Calculated properties

[r2SCAN ΔSCF on r2SCAN+rVV10 geometries] amorphous HfO2 with 6.7 OH per nm², O atom (bonded to H and C; donating an H bond to O) of intact adsorbed EtCOOH, coverage 0.84 per nm² (remark: its lab check passed, but had no case like this; one small patch, and a learned potential made the glass): O 1s XPS binding energy referred to the vacuum level of the surface before adsorption and calibrated to a single measured peak = 538.28 eV, EB(O 1s) − EB(substrate O 1s) = 3.93 eV, initial-state component of the O 1s binding energy shift with respect to the substrate line = 2.58 eV, screening component of the substrate-referenced oxygen 1s binding-energy shift = 1.35 eV
[HSE06 ΔSCF on r2SCAN+rVV10 geometries] amorphous Al2O3 with 7.2 OH per nm², surface O atom (bonded to H and 2 Al; donating an H bond to O; 2.5 Å below the adsorbate-free surface's top heavy atom) beside intact adsorbed TiBr4, coverage 0.90 per nm² (remark: its lab check passed, but had no case like this; one small patch, and a learned potential made the glass; the surface is metastable, as it has a lower form; partly dissociated, with a bond stretched by over 18%; a bond of the surface opens): O 1s XPS binding energy referred to the vacuum level of the surface before adsorption and calibrated to a single measured peak = 537.90 eV, EB(O 1s) − EB(substrate O 1s) = 1.90 eV
[PBEsol ΔSCF on r2SCAN+rVV10 geometries] bare C54-TiSi2(001), O atom (bonded to C; O-C 1.14 Å) of intact adsorbed W(CO)6, coverage 0.64 per nm² (remark: its lab check passed, but had no case like this; the thin slab distorts; the surface is metastable, as it has a lower form; at best metastable, as a reacted form is lower; a charge-transfer final state, so the main line may lie higher): BE(O 1s) relative to the Fermi edge with single-line experimental calibration = 533.11 eV
[HSE06 ΔSCF on r2SCAN+rVV10 geometries] hydroxylated monoclinic ZrO2 (-111) facet with 4.5 μ-OH groups per nm², O atom (in C4H10O3P; bonded to H and P, and to Zr of the surface; donating an H bond to O) of reacted BuPO3H2 (split into C4H10O3P (on Zr) and H (on O)), coverage 0.75 per nm² (remark: its lab check passed, but had no case like this; other products may be lower): O 1s XPS binding energy referred to the vacuum level of the surface before adsorption and calibrated to a single measured peak = 537.57 eV, EB(O 1s) − EB(substrate O 1s) = 2.93 eV
[r2SCAN ΔSCF on r2SCAN+rVV10 geometries] (101) surface of α-cristobalite SiO2 with a single-silanol density of 4.9 nm⁻², O atom (in C4H13N2OZr; bonded to H and Zr; accepting an H bond from O) of the adsorbed product of the step O-Zr(NMe2)3* + H2O → O-Zr(NMe2)2(OH)* + HNMe2 (earlier: Zr(NMe2)4 binds at O-H and loses NMe2 as HNMe2), coverage 0.61 per nm² (remark: its lab check passed, but had no case like this; the product may have lower forms): O 1s XPS binding energy referred to the vacuum level of the surface before adsorption and calibrated to a single measured peak = 537.37 eV, EB(O 1s) − EB(substrate O 1s) = -0.60 eV, initial-state component of the O 1s binding energy shift with respect to the substrate line = -0.39 eV, screening component of the substrate-referenced oxygen 1s binding-energy shift = -0.21 eV
[RPBE ΔSCF on r2SCAN+rVV10 geometries] (110) surface of molybdenum with a 2×1 superstructure of oxygen in threefold hollows at half-monolayer coverage, O atom (in CHO2; bonded to C, and to Mo of the surface; accepting an H bond from O) of reacted HCOOH (split into CHO2 (on Mo) and H (on O)), coverage 0.89 per nm² (remark: other products may be lower): BE(O 1s) relative to the Fermi edge with single-line experimental calibration = 532.04 eV
[PBEsol ΔSCF on r2SCAN+rVV10 geometries] Ru(0001), with a quarter layer of O in hcp hollows (2×2), O atom (bonded to C; one of 3 alike) of intact adsorbed W(CO)6, coverage 0.99 per nm² (remark: its lab check passed, but had no case like this; at best metastable, as a reacted form is lower): BE(O 1s) relative to the Fermi edge with single-line experimental calibration = 532.88 eV
[HSE06 ΔSCF on r2SCAN+rVV10 geometries] AlN(0001) with H2O adsorbed on a quarter of the first-layer Al atoms and OH on all the others, surface O atom (bonded to H and Al, and to Hf of the adsorbate; donating an H bond to Cl; 0.1 Å below the adsorbate-free surface's top heavy atom; one of 3 alike) beside intact adsorbed HfCl4, coverage 1.00 per nm² (remark: its lab check passed, but had no case like this; the slab has an unscreened polarization field; the surface is metastable, as it has a lower form; the slab's own field lowers the top's lines by roughly 0.55 eV against the substrate's; at best metastable, as a reacted form is lower; a bond of the surface opens): O 1s XPS binding energy referred to the vacuum level of the surface before adsorption and calibrated to a single measured peak = 536.55 eV
[LAK ΔSCF on r2SCAN geometries] TaN(001)/a-HfO2/TaN(001) stack with 4.8 extra O atoms per nm², O atom (bonded to 4 Hf at 2.14 to 2.33 Å; 4.2 Å into the amorphous HfO2 from the electrode's outer plane) in a stack (remark: atoms' shifts narrowly missed their lab check; one small model of the interface; the stack has a lower, rebuilt form; the oxide's binding energies are probably too high): O 1s XPS peak position in binding energy (EF = 0, calibrated to one measured peak) = 531.21 eV
[HSE06 ΔSCF on r2SCAN+rVV10 geometries] non-crystalline InGaZnO4 carrying 6.9 OH per nm² of surface, surface O atom (bonded to Ga, and to Hf of the adsorbate; 0.4 Å below the adsorbate-free surface's top heavy atom) beside the adsorbed product of the step O-H* + HfCl4 → O-HfCl3* + HCl, coverage 0.86 per nm² (remark: its lab check passed, but had no case like this; one small patch, and a learned potential made the glass; the surface is metastable, as it has a lower form; the product may have lower forms): O 1s XPS binding energy referred to the vacuum level of the surface before adsorption and calibrated to a single measured peak = 535.66 eV, EB(O 1s) − EB(substrate O 1s) = 1.13 eV
[HSE06 ΔSCF on r2SCAN+rVV10 geometries] amorphous Si3N4 with 4.3 F and 4.3 NH per nm², O atom (in OH; bonded to H, and to Si of the surface; accepting an H bond from N) of reacted H2O (split into OH (on Si) and H (on N)), coverage 0.86 per nm² (remark: its lab check passed, but had no case like this; one small patch, and a learned potential made the glass; the surface is metastable, as it has a lower form; other products may be lower): O 1s XPS binding energy referred to the vacuum level of the surface before adsorption and calibrated to a single measured peak = 538.64 eV
[PBEsol ΔSCF on r2SCAN+rVV10 geometries] bare Ge(100), with buckled dimers (p(2×2)), O atom (bonded to H and C, and to Ge of the surface) of intact adsorbed iPrOH, coverage 0.78 per nm²: O 1s XPS binding energy referred to the vacuum level of the surface before adsorption and calibrated to a single measured peak = 538.33 eV
[r2SCAN ΔSCF on r2SCAN+rVV10 geometries] hydroxylated wurtzite ZnO(0001), with 5.6 bridging OH per nm², O atom (in ClMoO2; bonded to Mo) of the adsorbed product of the step O-H* + MoO2Cl2 → O-MoO2Cl* + HCl, coverage 0.92 per nm² (remark: its lab check passed, but had no case like this; the slab has an unscreened polarization field; the slab's own field lowers the top's lines by roughly 0.2 eV against the substrate's; the product may have lower forms; less sure, as electrons probably drifted into a level that the hole pulls down): O 1s XPS binding energy referred to the vacuum level of the surface before adsorption and calibrated to a single measured peak = 534.02 eV, EB(O 1s) − EB(substrate O 1s) = 0.75 eV
[RPBE ΔSCF on r2SCAN+rVV10 geometries] pristine RuAl(110), O atom (in OS; bonded to S, and to Al and Ru of the surface) of reacted SOCl2 (split into OS (on Al and Ru) and 2 × Cl (on Al and Ru)), coverage 1.00 per nm² (remark: its lab check passed, but had no case like this; other products may be lower): BE(O 1s) relative to the Fermi edge with single-line experimental calibration = 530.21 eV
[RPBE ΔSCF on r2SCAN+rVV10 geometries] clean NiSi(010) (Pnma setting, b the shortest axis), O atom (in OH; bonded to H, and to Si of the surface; accepting an H bond from O) of reacted H2O2 (split into 2 × OH (on Si)), coverage 0.89 per nm² (remark: its lab check passed, but had no case like this; the thin slab distorts; the surface is metastable, as it has a lower form; other products may be lower): BE(O 1s) relative to the Fermi edge with single-line experimental calibration = 531.98 eV
[HSE06 ΔSCF on r2SCAN+rVV10 geometries] bare hexagonal La2O3(0001), surface O atom (bonded to 4 La; 1.1 Å below the adsorbate-free surface's top heavy atom) beside reacted acetic acid (split into C2H3O2 (on La) and H (on O)), coverage 0.83 per nm² (remark: its lab check passed, but had no case like this; other products may be lower; a little less sure, as it converged slowly): O 1s XPS binding energy referred to the vacuum level of the surface before adsorption and calibrated to a single measured peak = 532.89 eV